Simulation summary

Q: What does HSE06 on r2SCAN+rVV10 geometries give for a (001) superlattice of perovskite CaTiO3 and CaZrO3 (1 and 1 cation planes in turn, stress-free, space group P21) (remark: not checked against measurements)?
A: The theoretical energy gap is 4.3 eV.

Task: estimate the r2SCAN result for Pca2₁ ZrO$_{2}$ with 6.25% Ba on cation sites, compensated by vacancies on 3.12% of O sites (on a (111) polar-phase template at 0% epitaxial strain, in its own energetically favored orientation, one Zr$_{30}$Ba$_{2}$O$_{62}$ quasirandom configuration) (remark: not checked against measurements).
Answer: theoretical energy gap (counting any defect levels) 4.2 eV

Task: estimate the HSE06 on r2SCAN+rVV10 geometries result for (Ca, Ta) co-doped monoclinic HfO$_{2}$ (P21/c) with 6.25% Ca and 12.5% Ta on the cation sites (stress-free, Hf$_{26}$Ta$_{4}$Ca$_{2}$O$_{64}$ SQS supercell, one configuration) (remark: not checked against measurements).
Answer: theoretical energy gap (counting any defect levels) 5.2 eV

Task: estimate the HSE06 on r2SCAN+rVV10 geometries result for monoclinic (P21/c) HfO2 with La on 3.12% of the cation sites, Y on 3.12% of the cation sites and compensating vacancies on 1.56% of the O sites (stress-free, one quasi-random Hf30LaYO63 cell) (remark: not checked against measurements).
Answer: theoretical energy gap (counting any defect levels) 5.1 eV

Q: What does PBEsol give for wurtzite GaN with Zn on 8.33% of the cation sites and Sn on 8.33% of the cation sites (stress-free, one quasi-random Ga40Zn4Sn4N48 cell) (remark: the same calculation in HSE06 missed its lab check)?
A: The theoretical energy gap (counting any defect levels) is 1.0 eV.

Q: What does DD-PBE0 on r2SCAN+rVV10 geometries give for the perovskite modification of NaTaO$_{3}$ (coherently strained (111) film, biaxial ε$_{∥}$ = +2%, P21/c symmetry) (remark: not checked against measurements)?
A: The theoretical energy gap is 4.3 eV.

Q: What does HSE06 on r2SCAN+rVV10 geometries give for Pca2₁ ZrO$_{2}$ with 12.5% Gd on cation sites and 6.25% F on anion sites (unstressed, a single quasi-random Zr$_{28}$Gd$_{4}$O$_{60}$F$_{4}$ supercell, uniform P reversal in which polar and spacer layers trade places) (remark: 4f levels left out)?
A: The theoretical energy gap (at the transition state) is 5.5 eV.

Task: estimate the HSE06 on r2SCAN+rVV10 geometries result for Pca2₁ Hf$_{0.75}$Zr$_{0.25}$O$_{2}$ with 6.25% Mg on cation sites, compensated by vacancies on 3.12% of O sites (stress-free, Hf$_{23}$Zr$_{7}$Mg$_{2}$O$_{62}$ SQS supercell, one configuration) (remark: not checked against measurements).
Answer: theoretical energy gap (counting any defect levels) 5.3 eV

Task: estimate the r2SCAN+rVV10 result for a SnSSe/GaSe van der Waals bilayer in AbbA CaB stacking, upper SnSSe layer with S facing GaSe, Se facing vacuum and Sn in between (anion positions in capital letters, lowest plane first, strained to remove the lattice mismatch) (remark: not checked against measurements).
Answer: theoretical energy gap 0.6 eV

Task: estimate the HSE06 on r2SCAN+rVV10 geometries result for wurtzite AlN with Sr on 4.17% of the cation sites and Zr on 4.17% of the cation sites (stress-free, one quasi-random Al44Sr2Zr2N48 cell, uniform polarization reversal through the layered hexagonal structure).
Answer: theoretical energy gap (at the transition state) 3.5 eV

Q: What does HSE06 on r2SCAN+rVV10 geometries give for Pca2₁ Hf$_{0.5}$Zr$_{0.5}$O$_{2}$ with 6.25% Mg on cation sites, compensated by vacancies on 3.12% of O sites ((111) film, 0% biaxial strain, Hf$_{15}$Zr$_{15}$Mg$_{2}$O$_{62}$ SQS cell, homogeneous polarization switching via Pbcm with O crossing the cation planes)?
A: The theoretical energy gap (at the transition state) is 4.9 eV.

Q: What does HSE06 on r2SCAN+rVV10 geometries give for Pca2₁ HfO$_{2}$ with 12.5% Sc on cation sites, compensated by vacancies on 3.12% of O sites (uniform switching with polar-spacer interchange, (001) film, ε$_{biax}$ = -2%, one quasirandom Hf$_{28}$Sc$_{4}$O$_{62}$ cell)?
A: The theoretical energy gap (at the transition state) is 5.5 eV.